DFT results

Crystal, System, Functional, Remark, Fermi contact hyperfine parameter a of ¹¹⁵In [MHz], "Axial component of the ¹¹⁵In hyperfine tensor, (A∥ − a_iso)/2 [MHz]"
cubic In2O3, "In-site Zn next to In-site Sn (Zn(In)–Sn(In)), charge +1, spin 1/2, on the In site with 6 O at a mean 2.19 Å and the In site with 6 O at a mean 2.19 Å, about C1 symmetry, nucleus: In with 6 O at 2.15 to 2.27 Å, 2.27 Å from the atom with the most spin", PBEsol on HSE06 geometries, "a lower, rearranged state exists; the isotropic part lacks core polarization", -61.2, -1.57